Computed values

An O atom (neighbours Ga at 1.80 Å (which has 4 O), Ga at 1.85 Å (5 O), Ga at 1.88 Å (5 O)) in amorphous Ga-Zn-O with Ga:Zn = 5:1 (quenched, defect-free, sample ID 4, 1 eV broadening applied, energy calibrant: measured ZnO peak) was studied in r²SCAN with half a core hole (remark: not checked against measurements; a learned potential made the glass), where its absolute height of the 1st of 4 peaks in the oxygen K-edge absorption spectrum equals 0.73 Mb, its O K-edge absorption cross section at the 2nd of 4 peaks equals 1.14 Mb, its peak absorption cross section σ<sub>peak</sub> at the oxygen K edge (3rd peak out of 4) equals 0.95 Mb and its O K-edge XAS intensity at the top of peak 4 of 4 (as a cross section) equals 0.52 Mb.
Within r²SCAN with a full core hole, an O atom (neighbours Ga at 1.87 Å (which has 4 O), Zn at 1.95 Å (4 O), Zn at 2.24 Å (5 O), In at 2.26 Å (6 O); 2.58 Å from the defect) at an O vacancy (charge +2; the missing O was bonded to 1 In, 1 Ga and 2 Zn; nearest metals Zn at 2.2 Å, Zn at 2.4 Å, Ga at 2.5 Å, In at 2.6 Å and Ga at 3.5 Å) in InGaZnO<sub>4</sub> with an amorphous structure (smeared by 1 eV, energy axis anchored to the peak position measured for ZnO) (remark: not checked against measurements; a learned potential made the glass) is found to have an absolute height of the 1st of 2 peaks in the oxygen K-edge absorption spectrum of 1.45 Mb and an O K-edge absorption cross section at the 2nd of 2 peaks of 0.45 Mb.
Within r²SCAN with half a core hole, an O atom (neighbours Ga at 1.90 Å (which has 4 O), Zn at 1.96 Å (4 O), Zn at 1.98 Å (4 O), Zn at 2.36 Å (5 O)) in amorphous Ga-Zn-O with Ga:Zn = 1:5 (quenched, defect-free, sample ID 4, 1 eV broadening applied, energy calibrant: measured ZnO peak) (remark: not checked against measurements; a learned potential made the glass) is found to have an absolute height of the 1st of 2 peaks in the oxygen K-edge absorption spectrum of 1.30 Mb and an O K-edge absorption cross section at the 2nd of 2 peaks of 0.54 Mb.
Within r²SCAN with half a core hole, an O atom (neighbours Zn at 2.01 Å (which has 5 O), Zn at 2.03 Å (4 O), Zn at 2.12 Å (4 O), In at 2.13 Å (6 O)) in amorphous In-Zn-O with In:Zn = 1:2 (quenched, defect-free, sample ID 7, 1 eV broadening applied, energy calibrant: measured ZnO peak) (remark: not checked against measurements; a learned potential made the glass) is found to have an absolute height of the 1st of 3 peaks in the oxygen K-edge absorption spectrum of 1.32 Mb, an O K-edge absorption cross section at the 2nd of 3 peaks of 1.00 Mb and a peak absorption cross section σ<sub>peak</sub> at the oxygen K edge (3rd peak out of 3) of 0.71 Mb.
Within LAK with a full core hole on r²SCAN geometries, an O atom (neighbours Zn at 2.03 Å (which has 4 O), Zn at 2.10 Å (5 O), In at 2.10 Å (5 O), In at 2.10 Å (6 O)) in amorphous In-Zn-O with In:Zn = 2:1 (quenched, defect-free, sample ID 1, 1 eV broadening applied, energy calibrant: measured ZnO peak) (remark: not checked against measurements; a learned potential made the glass) is found to have an absolute height of the 1st of 4 peaks in the oxygen K-edge absorption spectrum of 0.73 Mb, an O K-edge absorption cross section at the 2nd of 4 peaks of 0.86 Mb, a peak absorption cross section σ<sub>peak</sub> at the oxygen K edge (3rd peak out of 4) of 0.60 Mb and an O K-edge XAS intensity at the top of peak 4 of 4 (as a cross section) of 0.41 Mb.
Within r²SCAN with half a core hole, an O atom (of a hydroxyl; neighbours Ga at 2.00 Å (which has 4 O), In at 2.28 Å (5 O), Zn at 2.37 Å (5 O); H at 0.974 Å; 0.97 Å from the defect) at interstitial H (charge +1; as a hydroxyl; nearest metals Ga at 2.4 Å, Zn at 2.8 Å, In at 2.8 Å, In at 3.4 Å and In at 3.5 Å) in amorphous InGaZnO_x (In/Ga/Zn molar ratio 2/3/1) (smeared by 1 eV, energy axis anchored to the peak position measured for ZnO) (remark: not checked against measurements; a learned potential made the glass) is found to have a maximum cross section σ<sub>max</sub> of the sole O K-edge absorption peak of 1.31 Mb.
An O atom (neighbours Ga at 1.84 Å (which has 4 O), Ga at 1.88 Å (5 O), Zn at 2.03 Å (4 O)) in amorphous InGaZnO_x (In/Ga/Zn molar ratio 1/2/1) (quenched, defect-free, sample ID 5, 1 eV broadening applied, energy calibrant: measured ZnO peak) was studied in r²SCAN with a full core hole (remark: not checked against measurements; a learned potential made the glass), where its absolute height of the 1st of 2 peaks in the oxygen K-edge absorption spectrum equals 1.36 Mb and its O K-edge absorption cross section at the 2nd of 2 peaks equals 0.33 Mb.
An O atom (neighbours Ga at 1.92 Å (which has 4 O), Zn at 1.95 Å (4 O), Ga at 2.00 Å (5 O), Ga at 2.01 Å (4 O); 2.87 Å from the defect) at an O vacancy (charge 0; the missing O was bonded to 2 Ga; nearest metals Ga at 1.7 Å, Ga at 1.7 Å, Zn at 2.7 Å, Ga at 2.9 Å and Zn at 3.1 Å) in amorphous InGaZnO_x (In/Ga/Zn molar ratio 1/4/1) (smeared by 1 eV, energy axis anchored to the peak position measured for ZnO) was studied in r²SCAN with half a core hole (remark: not checked against measurements; a learned potential made the glass), where its absolute height of the 1st of 2 peaks in the oxygen K-edge absorption spectrum equals 1.25 Mb and its O K-edge absorption cross section at the 2nd of 2 peaks equals 1.07 Mb.